Calculated properties

r²SCAN predicts that orthorhombic TiW5Ge2 [Pmma] has a net magnetic moment of 0.0 μB/atom.
r²SCAN gives triclinic GdGe39SbSe32S7 [P1] (remark: the magnetic order is undecided) a net magnetic moment of 0.1 μB/atom.
HSE gives orthorhombic Y2TeO6 [P212121] a net magnetic moment of 0.0 μB/atom.
r²SCAN gives cubic Ag2ZnBr2Cl2 [F-43m] a net magnetic moment of 0.0 μB/atom.